{"formula": "diamond cubic Si", "case": "C–Bi defect pair (C(Si)–Bi(Si)), C3v-symmetric defect, net charge 0", "xc": "HSE06 at r2SCAN's lattice", "mean C–Si distance over 3 neighbors of the defect C atom in a 64-site cell with one k-point [angstrom]": 1.941}